Computed values

Q: What does PBEsol give for zeta′-Ag₂Ga (remark: doubtful)?
A: The density of states within about 0.2 eV of the Fermi energy is 0.280 states/eV per atom.

Q: What does r²SCAN give for cubic Laves phase SrAl₂?
A: The density of states within about 0.2 eV of the Fermi energy is 0.436 states/eV per atom.

Task: estimate the r²SCAN result for Sc₂GeSi (#38) (biaxial ε_∥ = +1%, (001) plane).
Answer: density of states within about 0.2 eV of the Fermi energy 0.466 states/eV per atom and mean Fermi velocity ⟨v_F⟩ 4.762 10⁵ m/s

Q: What does PBE give for Zr4Nb2N3 (C2/m) (on the lattice of Ta4Nb2N3)?
A: The density of states within about 0.2 eV of the Fermi energy is 0.657 states/eV per atom.

Q: What does PBE give for ScTaIn₂As₂ (#22)?
A: The density of states within about 0.2 eV of the Fermi energy is 0.472 states/eV per atom.

Q: What does WC give for HfNb₂N₃ (#164)?
A: The density of states within about 0.2 eV of the Fermi energy is 0.424 states/eV per atom.

Q: What does PBEsol give for As₂AlNP₂ (#156)?
A: The density of states within about 0.2 eV of the Fermi energy is 0.369 states/eV per atom.

Task: estimate the PBE result for CdI2-type PtSe₂ (+2.4% uniaxial deformation along [1-100]).
Answer: density of states within about 0.2 eV of the Fermi energy 0.233 states/eV per atom

Task: estimate the PBEsol result for TiVMn₂B₂ (#42) (shear strain of +1.5% between the [010] and [100] directions).
Answer: density of states within about 0.2 eV of the Fermi energy 0.842 states/eV per atom, electron spin polarization in an energy window around E_F 9.37 %, largest atomic spin magnetic moment 0.328 μ_B, E(ε) − E(0) 1.607 meV/atom and shearing stress 3.534 GPa

Task: estimate the PBEsol result for ZrNbTi₂Si₄ (#47) (pressurized to 2.5 GPa).
Answer: density of states within about 0.2 eV of the Fermi energy 0.550 states/eV per atom

Task: estimate the PBE result for RuNi2Ge (Fm-3m) (on the lattice of RuNi2Cd).
Answer: density of states within about 0.2 eV of the Fermi energy 1.386 states/eV per atom, mean Fermi velocity ⟨v_F⟩ 2.188 10⁵ m/s, electron spin polarization in an energy window around E_F -39.75 % and largest atomic spin magnetic moment 1.003 μ_B

Q: What does r²SCAN give for FePd (#221) (pressurized to 4.5 GPa) (remark: not the ground state)?
A: The density of states within about 0.2 eV of the Fermi energy is 1.037 states/eV per atom, the mean Fermi velocity ⟨v_F⟩ is 3.373 10⁵ m/s, the electron spin polarization in an energy window around E_F is -77.16 % and the largest atomic spin magnetic moment is 3.271 μ_B.
Experimentally, FePd (CuAu type, P4/mmm) at ambient pressure has an ordered moment of 2.9 μB (for Fe, ordered state).

Task: estimate the LAK result for IrO₂ (#136).
Answer: density of states within about 0.2 eV of the Fermi energy 0.507 states/eV per atom

Q: What does BLYP give for TiMo (C2/m) (+1.5% uniaxial strain along [001])?
A: The density of states within about 0.2 eV of the Fermi energy is 1.327 states/eV per atom.

Task: estimate the optB88-vdW result for InSb (#123).
Answer: density of states within about 0.2 eV of the Fermi energy 0.577 states/eV per atom

Task: estimate the PBEsol result for EuPdCdZn (F-43m).
Answer: density of states within about 0.2 eV of the Fermi energy 1.278 states/eV per atom, mean Fermi velocity ⟨v_F⟩ 2.741 10⁵ m/s, electron spin polarization in an energy window around E_F 56.07 % and largest atomic spin magnetic moment 6.471 μ_B

Task: estimate the r²SCAN result for TaNb₄N₅ (#8).
Answer: density of states within about 0.2 eV of the Fermi energy 0.066 states/eV per atom

Q: What does PBEsol give for Hf₂NbO₆ (#164)?
A: The density of states within about 0.2 eV of the Fermi energy is 0.683 states/eV per atom.

Q: What does PBEsol give for MoAs₂ (#12)?
A: The density of states within about 0.2 eV of the Fermi energy is 0.345 states/eV per atom.

Task: estimate the PBE result for a sheet of TiSnSe4 (+1.5% biaxial strain in its plane) (remark: doubtful).
Answer: density of states within about 0.2 eV of the Fermi energy 0.236 states/eV per atom

Q: What does r²SCAN+rVV10 give for a two-dimensional crystal of Nb₂S₃Se?
A: The density of states within about 0.2 eV of the Fermi energy is 0.704 states/eV per atom.

Q: What does r²SCAN give for TiTaMo4 (Amm2) (+2.4% uniaxial strain along [001])?
A: The density of states within about 0.2 eV of the Fermi energy is 0.641 states/eV per atom.

Task: estimate the LDA result for ZrPtS₂Se₂ (#156).
Answer: density of states within about 0.2 eV of the Fermi energy 0.159 states/eV per atom

Task: estimate the LDA result for Ag₃Sb (#25).
Answer: density of states within about 0.2 eV of the Fermi energy 0.278 states/eV per atom and mean Fermi velocity ⟨v_F⟩ 9.337 10⁵ m/s